formula	symmetry	case	theory	volume [Å³ per atom]
orthorhombic Sc₂Ni₂Ge₃	Cmcm, orthorhombic	-1% biaxial strain in the (001) plane	DFT (r2SCAN)	15